{"formula": "Cr3Si-type RhNb3", "case": "+1.6% (001) biaxial strain", "xc": "LAK", "near-Fermi-level density of states (DOS, window half-width ≈ 0.2 eV) [states/eV per atom]": 0.570}